Computed values

With DD-PBE0 on HSE06 geometries, we obtain for N on the O site next to Ga on the Si site (N_O–Ga_Si) in alpha-quartz silicon dioxide (charge +1, spin 1/2, about C1 symmetry, nucleus: O with 1 N at 1.33 Å and 1 Si at 1.73 Å, 1.33 Å from the atom with the most spin) an isotropic hyperfine parameter a for ¹⁷O of -42.0 MHz, an anisotropic ¹⁷O hyperfine coupling constant b (A∥ = a + 2b) of -47.9 MHz, an e²qQ/h for ¹⁷O of -13.5 MHz and a site spin magnetisation (Voronoi-cell integration) of 0.251 electrons.

With PBEsol on HSE06 geometries, we obtain for In on the Hf site (In_Hf) in baddeleyite-type hafnia (charge 0, spin 1/2, about C1 symmetry, nucleus: O with 3 Hf at 2.09 to 2.15 Å and 1 O at 2.33 Å, 2.33 Å from the atom with the most spin) (remark: a lower, rearranged state exists) an isotropic hyperfine parameter a for ¹⁷O of -28.7 MHz, an anisotropic ¹⁷O hyperfine coupling constant b (A∥ = a + 2b) of -46.2 MHz, an e²qQ/h for ¹⁷O of -4.40 MHz and a site spin magnetisation (Voronoi-cell integration) of 0.298 electrons.